Crystal  System  Functional  Energy of defect formation with the Fermi level at the gap centre [eV]
trigonal magnesium antimonide  tin-for-antimony substitution (Sn_Sb), in the growth that favours it most  r²SCAN+rVV10 with HSE06 band edges  0.51